Compound; System; Method; Remark; Result
near-interfacial O_i defect in an a-HfO2/a-InGaZnO4 stack; 1.6 Å from interface 1 on the amorphous InGaZnO4 side, bonds to 1 In, 1 O, 1 Zn in charge state 0 and to 1 Hf, 1 In, 1 Zn in charge state -2; DFT-r2SCAN; "one site in one model; the glass itself may hold the carrier; includes a wider rearrangement of the stack; not converged with the cell's size; the same calculation in HSE06 missed its lab check"; trap energy E_T − E_V for the 0/-2 transition, with respect to the a-InGaZnO4 valence band 1.00 eV
V_O defect in the interface region of a-SiO2 on a-InGaZnO4, interface model 2; 6.6 angstroms inside the InGaZnO4 (amorphous) from interface 1; HISS; "one site in one model; one charge is only metastable; the defect moves or rebonds away from this site; a lower structure may be missing; the same calculation in HSE06 missed its lab check"; trap energy E_T − E_V for the +2/+1 transition, with respect to the a-InGaZnO4 valence band 6.50 eV
substitutional nitrogen (N_O) near the interface in an amorphous Al2O3-on-InGaZnO4 stack, both layers amorphous; 6.6 Å deep in the a-InGaZnO4 layer measured from interface 2, bonded to 2 Ga, 1 In and 1 Zn; HISS; "one site in one model; a metastable level in HSE06; includes a wider rearrangement of the stack; the same calculation in HSE06 missed its lab check"; trap energy E_T − E_V for the 0/-1 transition, with respect to the a-InGaZnO4 valence band 1.31 eV